Simulation summary

[OFR2] YScAgZn (F-43m, cubic), Hg_Zn defect, site fraction 1/8 (remark: doubtful: it includes the strain energy of another functional's geometry): ΔE_sub = -0.36 eV
[HSE06] lead diselenide (I4/mcm, tetragonal), Mg_Pb defect, site fraction 1/8 (remark: doubtful: it includes the strain energy of another functional's geometry): ΔE_sub = -0.85 eV
[SevenNet-l3i5 (machine-learned potential)] WTiMo2S8 (P3m1), Nb substituting for Mo (site 1 of 2), 1 in 6 (remark: doubtful: it includes the strain energy of another functional's geometry): ΔE_sub = -0.40 eV
[HSE06] V3Cu2 (I4/mmm, tetragonal), Zn_Cu defect, site fraction 1/10 (remark: doubtful: it includes the strain energy of another functional's geometry): ΔE_sub = -0.21 eV
[PBEsol] copper aluminum sulfide (P-4m2, tetragonal), Zn_Cu defect, site fraction 1/16 (remark: doubtful): ΔE_sub = 1.01 eV
[r2SCAN] BeAl2SiN4 (I-42m, tetragonal), Pb_Al defect, site fraction 1/16: ΔE_sub = 7.96 eV
[r2SCAN] Cs5Hg19 (I4/m, tetragonal), Au_Hg defect (4-fold site), site fraction 1/19: ΔE_sub = -0.05 eV
[rVV10] GaPSe4 (P-42c), Sb substituting for Se, 1 in 32: ΔE_sub = 1.11 eV
[LDA] Ca4IrO6 (R-3c), S substituting for O, 1 in 24 (remark: doubtful: it includes the strain energy of another functional's geometry): ΔE_sub = 3.44 eV
[PBEsol] BaLaPd2Sb2 (P-3m1, trigonal), Bi_Sb defect, site fraction 1/8: ΔE_sub = 0.59 eV
[mBEEF] ZrTa3Ir4Si4 (Pm, monoclinic), Mo_Ta defect (next to 6 Ir, 5 Si and 4 Ta), site fraction 1/6 (remark: doubtful: it includes the strain energy of another functional's geometry): ΔE_sub = 0.73 eV
[MACE-MPA-0+D3(BJ) (machine-learned potential)] CuAu-ordered CuInS2 (P-4m2), Ge substituting for S, 1 in 16: ΔE_sub = 1.96 eV